Within DFT-LDA, ordered Hf₀.₅Zr₀.₅Cl₄ (P2) (remark: doubtful: it includes the strain energy of another functional's geometry) is found to have a HfCl₄–ZrCl₄ mixing energy (P2/c endmembers as reference) of -0.086 meV/atom.